- Si5Ge3 [P-43m], under biaxial strain of -3% in the (110) plane: PET-OMat-S (machine-learned potential) elastic strain energy 21.50 meV/atom, ⟨σ_∥⟩ (tension positive) -5.453 GPa